First-principles data

AM05 gives a neutral O interstitial defect (Oᵢ) in gold tin antimonide (AuSn₃Sb) (P1, #1) (30-atom supercell) a density of states within about 0.4 eV of the Fermi level of 0.432 states/eV per atom.

r2SCAN gives the neutral La self-interstitial (Laᵢ) in La₄GeP₂Se (P2/m, #10) (32-atom supercell) a density of states within about 0.4 eV of the Fermi level of 0.296 states/eV per atom.

HSE06 predicts that Ge substituting for C (GeC) (site 3 of 3) in yttrium carbide (Y₄C₅) (Pbam, #55) (1/20 substitution) has a density of states within about 0.4 eV of the Fermi level of 0.234 states/eV per atom.

HSE06 gives vanadium nickel selenide (VNi₃Se₄) (P4̄3m, #215) a density of states within about 0.4 eV of the Fermi level of 0.712 states/eV per atom.

SOGGA predicts that LaCu₂Sb₂Se₂O₄ (I4/mmm, #139) has a density of states within about 0.4 eV of the Fermi level of 0.273 states/eV per atom.

r2SCAN+rVV10+SOC predicts that a neutral Si-on-Ga antisite (SiGa) in platinum gallium silicide (PtGaSi) (P4/nmm, #129) (24-atom supercell) has a density of states within about 0.4 eV of the Fermi level of 0.269 states/eV per atom.

r2SCAN+SOC predicts that Hf substituting for Y (HfY) in Mg-Y-Ag compound MgYAg₆ (C2/m, #12) (1/4 substitution) has a density of states within about 0.4 eV of the Fermi level of 0.350 states/eV per atom.

r2SCAN predicts that Zn substituting for Al (ZnAl) in Ru-Cu-Al compound Ru₃CuAl₄ (P4/mmm, #123) (12.5% Zn-doped) has a density of states within about 0.4 eV of the Fermi level of 0.452 states/eV per atom.

r2SCAN gives Ge substituting for In (site 2 of 3) in In3B3P5As (P3m1) (1 in 9) a density of states within about 0.4 eV of the Fermi level of 0.175 states/eV per atom.

EV93 gives Ba2Pd3As3 (Immm) a density of states within about 0.4 eV of the Fermi level of 0.358 states/eV per atom.

PBEsol predicts that Cd substituting for In (CdIn) in Pd-Ni-In compound PdNi₄In (F4̄3m, #216) (1/4 substitution) has a density of states within about 0.4 eV of the Fermi level of 1.215 states/eV per atom.

HSE06 gives Au substituting for Cu (AuCu) in Co-Cu compound Co₄Cu (P6̄m2, #187) (25% Au-doped) (remark: doubtful: the cell isn't fully relaxed) a density of states within about 0.4 eV of the Fermi level of 0.323 states/eV per atom, a spin polarisation near the Fermi level of -28.73 %, a net spin moment of the cell of 31.42 μB and a largest spin moment on one atom of 2.193 μB.

r2SCAN+SOC gives a neutral Sb-on-Ti antisite (SbTi) in hafnium titanium antimonide (Hf₃Ti₂Sb₃) (P6₃/mcm, #193) (32-atom supercell) a density of states within about 0.4 eV of the Fermi level of 0.711 states/eV per atom.

PBEsol predicts that W (Im-3m) has a density of states within about 0.4 eV of the Fermi level of 0.492 states/eV per atom.

HISS gives the Ru-Rh compound Ru₁₅Rh (Amm2, #38) a density of states within about 0.4 eV of the Fermi level of 0.635 states/eV per atom.

PBEsol predicts that a neutral missing Al atom (VAl) (next to 3 Al, 8 Cu and 1 Ga) in Cu-Ga-Al compound Cu₇GaAl₄ (P1̄, #2) (24-atom supercell) (remark: doubtful) has a density of states within about 0.4 eV of the Fermi level of 0.247 states/eV per atom.

HSE06 gives Ag substituting for Pd in Ca2PtPdSn4 (Amm2) (1 in 4) a density of states within about 0.4 eV of the Fermi level of 0.278 states/eV per atom.

r2SCAN+rVV10 gives Zn substituting for Ga in Y2GaSi2 (P4/mbm) (1 in 6) a density of states within about 0.4 eV of the Fermi level of 0.322 states/eV per atom.

AM05 gives Ba2InGa7 (P-4m2) a density of states within about 0.4 eV of the Fermi level of 0.287 states/eV per atom.

HISS predicts that a neutral missing Pt atom (VPt) (next to 12 Mo) in W-Mo-Pt compound WMo₈Pt₃ (P2/m, #10) (24-atom supercell) has a density of states within about 0.4 eV of the Fermi level of 0.674 states/eV per atom.

HSE06 gives Cr substituting for W (CrW) (site 2 of 3) in Ti-W compound TiW₇ (P4̄m2, #115) (1/28 substitution) a density of states within about 0.4 eV of the Fermi level of 0.535 states/eV per atom.

PBEsol predicts that Pt substituting for Al (PtAl) in MoSi2-type Au₂Al (I4/mmm, #139) (1/9 substitution) has a density of states within about 0.4 eV of the Fermi level of 0.282 states/eV per atom.

HSE03 predicts that a neutral Ge vacancy (next to 2 C) in Ge3C2 (Imm2) (30-atom cell) has a density of states within about 0.4 eV of the Fermi level of 0.127 states/eV per atom.

HISS predicts that a neutral missing As atom (VAs) in Mo₂P₃As (Cm, #8) (36-atom supercell) has a density of states within about 0.4 eV of the Fermi level of 0.157 states/eV per atom.